HSE06 gives the hafnium–tungsten complex (Hf_In–W_In) in IGZO [#10] (modeled as an ordered alloy) (remark: shallow levels aren't counted) a lower limit of the stable charge-state range of 2 e.
DD-RSH-CAM predicts that a tellurium-on-zinc antisite defect in Se2 Te1 Zn3 [#9] (4a (0.03, 0.41, 0.02)) has a (-1/-2) level relative to the valence band maximum of 2.23 eV and a (-1/-2) level's depth below the conduction band minimum of 0.58 eV.